First-principles data

With DFT (r2SCAN), we obtain for a neutral missing P atom (v_P) in MoP2Pd [P63/mmc, no. 194] (supercell size: 32 atoms) a mean radial displacement of the defect's first coordination shell (positive outward) of 0.026 Å and a maximum host-atom displacement Δr_max of 0.106 Å. With DFT (r2SCAN), we obtain for a neutral missing Pt atom (v_Pt) in Co3FePt4 [I4/mmm, no. 139] (supercell size: 32 atoms) a mean radial displacement of the defect's first coordination shell (positive outward) of -0.059 Å and a maximum host-atom displacement Δr_max of 0.071 Å. Calculations on a neutral Ni-on-S antisite defect (Ni_S) (next to 1 Co, 1 Cu and 2 Ni) in CoCuNiS4 [Imma, no. 74] (supercell size: 28 atoms) with DFT (r2SCAN) yield a mean radial displacement of the defect's first coordination shell (positive outward) of 0.099 Å and a maximum host-atom displacement Δr_max of 0.273 Å. Calculations on a neutral missing Ga atom (v_Ga) in AlGa2 [P4/mmm, no. 123] (supercell size: 54 atoms) with DFT (r2SCAN) yield a mean radial displacement of the defect's first coordination shell (positive outward) of -0.069 Å and a maximum host-atom displacement Δr_max of 0.170 Å. Calculations on a neutral Co vacancy in TiCo2B4 [Immm] (35-atom cell) with DFT (r2SCAN) yield a mean radial displacement of the defect's first coordination shell (positive outward) of 0.011 Å and a maximum host-atom displacement Δr_max of 0.040 Å. With DFT (r2SCAN), we obtain for a neutral missing Nb atom (v_Nb) in Al5CoNb [P4/mmm, no. 123] (supercell size: 28 atoms) a mean radial displacement of the defect's first coordination shell (positive outward) of -0.041 Å and a maximum host-atom displacement Δr_max of 0.065 Å. Calculations on a neutral missing S atom (v_S) (site 5 of 5) in Cd5S7TeZn3 [Cm, no. 8] (supercell size: 32 atoms) with DFT (r2SCAN) yield a mean radial displacement of the defect's first coordination shell (positive outward) of -0.023 Å and a maximum host-atom displacement Δr_max of 0.573 Å. Calculations on a neutral missing Pd atom (v_Pd) (4-fold site) in F5Pd2Rb [Imma, no. 74] (supercell size: 32 atoms) with DFT (r2SCAN) yield a mean radial displacement of the defect's first coordination shell (positive outward) of 0.313 Å and a maximum host-atom displacement Δr_max of 0.776 Å.